Calculated properties

adsorbed CH3NCHC(CH2)OH on the Ni-terminated (100) surface of δ-Ni2Si (axis convention b < a < c) was studied in detailed balance with unit sticking on optB88-vdW//rev-vdW-DF2 (remark: the same calculation in rev-vdW-DF2 missed its lab check on binding energies), where its log10 k_des(200 °C) in s⁻¹ equals -2.8, its log10 k_des(300 °C) in s⁻¹ equals 0.8 and its log10 k_des(400 °C) in s⁻¹ equals 3.4.
Within r2SCAN meta-GGA, a Pd interstitial defect in B-tantalum pentoxide is found to have a Bader charge of the Pd atom in charge state +4 of 1.50 e, a Bader charge of the Pd atom in charge state +3 of 1.26 e, a Bader charge of the Pd atom in charge state +1 of 0.67 e and a Bader charge of the Pd atom in charge state 0 of 0.27 e.
Within PBEsol + transition-state theory with r²SCAN vibrations, zirconium trialuminide (space group Pm-3m) (off-stoichiometric, +0.2 at.% Zr) (remark: the same calculation in r2SCAN missed its lab check on diffusion in compounds; a lower path may exist) is found to have an Ea of the formula-unit net-transport diffusivity (not tracer) at 300 °C of 1.48 eV, a log10[Df.u. (cm² s⁻¹)] for net mass transport of complete formula units, not tracer diffusion, at 100 °C of -24.9, a log10[Df.u. (cm² s⁻¹)] for net mass transport of complete formula units, not tracer diffusion, at 300 °C of -18.0 and a log10[Df.u. (cm² s⁻¹)] for net mass transport of complete formula units, not tracer diffusion, at 400 °C of -16.0.
Ga-substituted rutile TiO2 (8-f.u. supercell, 2 Ga_Ti, 1 oxygen vacancy) (epitaxial (110) film at a biaxial strain of 0%, most stable of the arrangements tested, Cm phase, in the ideal rutile frame with a ≤ b) was studied in PBEsol on r²SCAN+rVV10 geometries (remark: not checked against measurements; for one orientation of the dopants), where its a-axis Born effective charge averaged over the O atoms equals -2.75 e, its mean oxygen dynamical effective charge along the b axis equals -2.75 e and its average c-axis Born charge of oxygen equals -3.19 e.
The etch step Cl2(g) → Cl (on a further Si) + Cl (on the site's own Si and its neighbour Si), with the surface's Si-Si parted (the first reaction of Cl2 near the Si-H end group's bond of (*Si)2(*SiH)SiH) on Si(100)-(2×1), with one H on each dimer atom (1.18 nm² cell) was studied in RPBE//r²SCAN+rVV10 (remark: not checked against measurements), where its E_ads of the reactant prior to reaction (more negative = stronger binding) equals 0.10 eV and its reaction energy ΔEr from the isolated reactants to the product equals -0.77 eV.
A surface Si atom (bonded to 4 O, and to N of the adsorbate; 1.4 Å below the adsorbate-free surface's top heavy atom) beside intact adsorbed Zr(NMe2)4 on a-SiO2 with OH coverage of 4.1 nm⁻² (adsorbed at a surface density of 0.69 × 10¹⁴ per cm²) was studied in PBEsol ΔSCF on r²SCAN+rVV10 geometries (remark: its lab check passed, but had no case like this; one small patch, and a learned potential made the glass; the surface is metastable, as it has a lower form; at best metastable, as a reacted form is lower), where its Si 2p3/2 BE (vs. E_vac of the adsorbate-free surface, one-point calibration to experiment) equals 107.94 eV and its silicon 2p3/2 core-electron binding energy shift (ΔCEBE) from the same level in the substrate equals -0.65 eV.
N on O's site in HfSiO4 (space group I41/amd) (charge +2, spin 1/2, about C1 symmetry, nucleus: Si with 4 O at 1.60 to 1.77 Å, 2.57 Å from the atom with the most spin) was studied in HSE06 hybrid DFT (remark: a lower, rearranged state exists; the isotropic part lacks core polarization), where its weakest principal silicon-29 hyperfine coupling equals -19.6 MHz, its ²⁹Si A-tensor principal component of second-largest magnitude equals -20.6 MHz and its ²⁹Si A-tensor eigenvalue of greatest magnitude equals -30.5 MHz.
the reaction O2* → 2 O* on Mo/N-terminated β-Mo2N(001) was studied in harmonic transition-state theory on r²SCAN+rVV10//rev-vdW-DF2 (remark: the same calculation in rev-vdW-DF2 missed its lab check on barriers; it probably has a faster way to split; no saddle, as the path falls straight to the products; a reactant or product has no intact minimum), where its log10 of the reverse rate coefficient in s⁻¹ per surface site at 300 °C, for unit coverages of the reacting species equals -20.2.